First-principles data

At the RPBE//rev-vdW-DF2 level, CH2C(CH2)N* dissociation to CH2CN* and CH2* on Ni–Si-terminated NiSi(111) with an adlayer of 2.6 Ni atoms nm⁻² (surface cell area 1.16 nm²) (remark: the barrier may be too low, as DFT didn't follow the whole path) shows a barrier height from the adsorbed reactant to the transition state of 1.42 eV, an ETS − E(separately adsorbed products) of 1.19 eV and a change in transition-state energy from the clean surface, with both energies relative to the gas of 0.23 eV. According to HISS, a near-interface V_S–Cl defect in an a-SiO2/ML MoS2 stack (at a depth of 1.5 Å in single-layer MoS2 from interface 1) (remark: one site in one model; a broken-symmetry spin state; not checked against measurements) has an energy released on binding a free Cl atom, with the defect in charge state -1 both before and after of 2.48 eV. According to r2SCAN+rVV10, the reaction SiH(NMe2)3 → SiH(NMe2)2* + NMe2* (dissociative adsorption) on uncovered (10-10) face of ZnO in the wurtzite structure (1.34 nm² surface cell) (remark: crowded by its periodic images; the saddle may be that of another motion) has a difference in zero-point energy between the transition state and the adsorbed state of -0.03 eV and a ZPE correction to the transition state energy, referenced to the separated reactants of -0.05 eV. According to RPBE on rescaled r2SCAN geometries, a free-standing 0.63 nm diameter [001] nanowire of Pt2Si (I4/mmm) (12 atoms per repeat, as Pt8Si4, 300 K, current along the wire) (remark: not checked against measurements) has a ballistic conductance of 2.67 G₀, a ballistic conductance per unit area of 0.650 ×10¹⁵ S/m², a ballistic conductance per unit area relative to bulk of 0.669 and a conductivity relative to bulk at the same constant relaxation time of 0.225. According to CCSD(T)//ωB97X-D3(BJ), the electron-induced cleavage of a free ZrCl4(CO) molecule into neutral ZrCl4, the CO⁺ fragment ion and 2 outgoing electrons (remark: not checked against measurements) has a minimum energy thermochemically required for the reaction at 0 K of 14.22 eV. According to r2SCAN+rVV10, a gain peak (mostly the C-O stretch of O bonded to C and two Mo; the higher in wavenumber of 2 such) in the infrared difference spectrum (after less before, reacting groups only, field normal to the surface, 20 cm-1 line width) of the step CoCp(CO)2 → Co(C5H5)(CO)* + CO* on bare molybdenum (110) substrate (cell area 1.1 nm²) (remark: such values missed their lab check in r2SCAN+rVV10; the product may have lower forms) has a harmonic frequency of 1370 cm⁻¹. At the r2SCAN on HSE06 geometries level, Ir at the Zr position (Ir_Zr) in monoclinic ZrO2 (#14) (charge +2, spin 3/2, about C1 symmetry, nucleus: O with 1 Ir at 1.94 Å and 3 Zr at 2.29 to 2.67 Å, 1.94 Å from the atom with the most spin) shows a quadrupolar coupling constant χ of oxygen-17 of -4.26 MHz and a Voronoi spin population of the atom of 0.242 electrons. According to transition-state theory on r2SCAN+rVV10 with RPBE's prefactor, an adsorbed Ti monomer on compressively strained Ni(111) (1.5%, biaxial) (remark: not checked against measurements) has a site-to-site jump frequency per path along the easiest direction at 25 °C of 6.5e+10 s⁻¹ and a site-to-site jump frequency per path along the easiest direction at 100 °C of 1.4e+11 s⁻¹. At the r²SCAN level, an O atom (bonded to 4 In and 1 Zn; to 4 In without the defect; 3.98 Å from the defect) at interstitial H (charge -1; as a hydroxyl; nearest metals Zn at 2.5 Å, Zn at 2.7 Å, In at 2.7 Å, In at 3.0 Å and In at 3.0 Å) in non-crystalline In-Zn oxide of metal composition In:Zn = 2:1 (remark: such values missed their lab check; a learned potential made the glass; the structure isn't a minimum in HSE06; it may ionize in a larger cell; metals trap two of the electrons, and in HSE06 such forms are almost never as stable as charge +1; includes a lasting rearrangement of the glass) shows a ¹⁷O quadrupole coupling C_Q (eQV_zz/h) of 1.58 MHz and a quadrupolar asymmetry of 0.51. According to RPBE//rev-vdW-DF2, NiCl2 adsorbed on Si-terminated NiSi2(111) precovered with 6.1 I per nm² (1.15 nm² cell) (remark: the same calculation in rev-vdW-DF2 missed its lab check on clean surfaces; a bond is so stretched that an adsorbate may be little more than its pieces; it may split as it lands) has a ΔΔE_ads vs. clean surface (positive = weaker binding) of 0.73 eV. At the HISS level, self-trapped holes (a peroxide at charge +2) in amorphous In-Zn oxide (In:Zn = 5:1) (on atoms within a few Å of an O site at the top of the valence band, originally bonded to Zn at 1.94 Å, In at 2.08 Å, In at 2.11 Å, Zn at 2.18 Å) (remark: a learned potential made the glass; not checked against measurements, and a related check on crystals missed; one site in one model) shows a transition level ε(+2/0) measured down from the CBM of 0.73 eV and a transition level ε(+2/0) measured from the VBM of 2.10 eV. According to HSE06, the Hf–Hf complex (Hf_Si–Hf_Si) in beta-Si3N4 (most stable geometry for each charge state) (remark: not checked against measurements) has a transition level ε(-1/-2) measured from the VBM of 4.79 eV, a rate of change with pressure of ET − EV for the (-1/-2) level of -7 meV/GPa and a pressure coefficient of the depth of the (-1/-2) charge transition level below the conduction band edge of 21 meV/GPa. At the r2SCAN+rVV10 level, the reaction B2H6(g) → BH3* + BH3(g) (dissociative adsorption; one BH3 stays on the Ge atom) at the two atoms of one dimer (bare Ge and bare P) on otherwise H-terminated Ge(001)-(2×1) (2.56 nm² surface cell) shows a change in the pre-reaction adsorption energy on including ZPE of 0.03 eV and a difference in zero-point energy between the separated products and the separated reactants (products minus reactants) of -0.24 eV. At the ωB97M-V//ωB97X-D3(BJ) level, the gas-phase dissociative electron attachment e⁻ + Y(OH)(OiPr)2 → Y(OH)(OiPr) + OiPr⁻ (remark: not checked against measurements) shows a minimum energy thermochemically required for the reaction at 0 K of 3.14 eV. According to HSE06, the Al–F complex (Al_Ge–F_O) in α-quartz GeO2 (#152) (charge +1, spin 1/2, about C1 symmetry, nucleus: Ge with 4 O at 1.72 to 1.84 Å, 1.84 Å from the atom with the most spin) (remark: HSE06, which gave the structure, may spread the hole too far; the isotropic part lacks core polarization) has an isotropic ⁷³Ge hyperfine constant of 11.7 MHz and a ⁷³Ge axial hyperfine parameter b (defined by A∥ = a + 2b) of 0.36 MHz. According to ωB97M-V/SMD//B3LYP-D4 with no outer waters, [Pt(SO4)(OH)2(H2O)3](aq) (octahedral, singlet, ligand bound by 1 sulfuryl O; ligand, in any protonation state: sulfate) has an energy of the highest occupied molecular orbital of -10.533 eV, an ε_LUMO (orbital may be diffuse) of -0.625 eV, a solvation free energy (continuum model) of -253.5 kJ mol⁻¹ and an electric dipole moment (μ) of 21.93 D. According to PBEsol + Landauer transport, Ta on the Sc site at the Σ3 (112)[1-10] symmetric tilt GB in L1_2 Al3Sc (solute coverage 0.61 atoms/nm²) (remark: the same calculation in r2SCAN missed its lab check on pure metals' clean boundaries; may not be converged) has a solute-induced increase in specific grain boundary resistance of 0.030 fΩ m², a RA of 1.77 fΩ m², a 1 − T̄ (T̄ = mean electron transmission probability) of 50.0 % and a Landauer conductance per unit area of 0.2823 ×10¹⁵ S/m². According to r²SCAN, polar orthorhombic (Pca21) ZrO2 with La on 12.5% of the cation sites and W on 6.25% of the cation sites (fully relaxed Zr26La4W2O64 supercell, one special quasi-random structure) (remark: not checked against measurements) has a Hill-averaged bulk modulus of 158 GPa and a modulus of rigidity (Hill average) of 75 GPa. At the rev-vdW-DF2 level, CH3NCH* on Pt(111) shows a q_Bader(ads) of 0.04 e, an adsorbate-induced work function change, one adsorbate per 1.29 nm² of -0.91 eV and a harmonic ν_max of the adsorbate of 3021 cm⁻¹. According to HSE06-D3(BJ)//r2SCAN+rVV10, the etch step (*Si)(*SiH)Si(OH)2 + H2O(g) + H2O(g) → (*SiH)Si(OH)3 + *SiH + H2O(g) (H2O breaking the Si-Si back bond, with a second H2O as the proton's relay; once the site has reacted with 1 H2O) on Si(110) with a monolayer of H (one on each outermost Si atom) (1.25 nm² surface cell) (remark: its k-points omit Γ, so the gap may be too wide; the relay never takes the proton; the saddle covers only a later part of the step) has a computed Eg of the thin slab at the TS, surface states included of 2.54 eV. According to r2SCAN ΔSCF, the Ti–H complex (Ti_Mo–H_i) in 2H-MoS2 (2H polytype, at the measured lattice, charge -1, atom: Ti with 6 S at 2.39 to 2.42 Å, part of the defect) (remark: such values missed their lab check, which had only other elements) has a Ti 2p core-level binding energy shift relative to substitutional Ti on the Mo site in charge state -2 of 0.50 eV, an initial-state contribution to the Ti 2p core-level shift relative to substitutional Ti on the Mo site in charge state -2 of 0.52 eV and a final-state screening term in ΔEB(Ti 2p) relative to Ti_Mo(q = -2) of -0.02 eV. At the transition-state theory on rev-vdW-DF2 on r2SCAN+rVV10 geometries level, a single Cl atom on a freestanding 1H-WS2 monolayer with one S vacancy in the top surface (remark: not checked against measurements; bonds of the sheet break open; the atom probably desorbs more easily than it passes; rough, by a factor of ten or more; no tunnelling) shows a log10 of the rate of crossing the barrier through the sheet in s⁻¹, from where it lands from above, 25 °C of -112.7 and a log10 of the rate of crossing the barrier through the sheet in s⁻¹, from where it lands from above, 400 °C of -42.8. According to optB88-vdW//rev-vdW-DF2, the reaction H2* → 2 H* on Co/Si-terminated CoSi(100) precovered with 8.5 Cl per nm² (1.17 nm² cell) (remark: the same calculation in rev-vdW-DF2 missed its lab check on clean surfaces' barriers; the surface itself rearranges) has a barrier height from the adsorbed reactant to the transition state of 0.34 eV, an ETS − E(separately adsorbed products) of 0.21 eV and a change in transition-state energy from the clean surface, with both energies relative to the gas of 0.40 eV. At the r²SCAN level, an In atom (bonded to 6 O; 3.69 Å from the defect) at interstitial H (charge -1; as a hydroxyl; nearest metals Zn at 2.2 Å, In at 2.4 Å, In at 2.6 Å, In at 2.8 Å and Ga at 3.3 Å) in a-In–Ga–Zn–O with cation ratio In:Ga:Zn = 2:3:1 (remark: not checked against measurements; a learned potential made the glass; metals trap two of the electrons, and in HSE06 such forms are almost never as stable as charge +1; without the cell's charged background, about 0.2 eV higher per unit of positive charge; with the core hole its sign may differ) shows an initial-state chemical shift of the In 1s binding energy from its mean in the defect-free film of -0.17 eV and a defect-induced initial-state shift in the In 1s binding energy of the same atom of -0.16 eV.